Computed values

With r2SCAN+U, we obtain for V3O5 (space group P-1) an electron density of states mass of 4.6 m_e, an effective density of conduction states at 300 K of 2.5e+20 per cm³, a distance to the next conduction band of its spin of 0.05 eV, a distance to the conduction bottom of the other spin of 0.90 eV, a hole mass of 3.8 m_e and a hole density of states mass of 3.6 m_e.
With r2SCAN+rVV10, we obtain for AgRh2Te4 (space group Fd-3m) a states at Fermi level with spin-orbit coupling of 0.33 per eV per atom.
Calculations on C4H4Li2O6 (space group P21/c) with r2SCAN+rVV10 shifted to the HSE06 gap yield an onset of direct absorption at 1 per μm of 6.24 eV, a theoretical onset above band gap of 0.02 eV, an onset of direct absorption at 10 per μm of 6.47 eV, a direct absorption at 589 nm of 0.00 per μm and an efficiency of an ideal solar cell 0.5 μm thick by direct absorption of 0.0 %.
Calculations on Mg4Au3Sn (space group R-3m) with r2SCAN yield a permittivity at 633 nm (ε1) of -30 and a permittivity at 633 nm (ε2) of 12.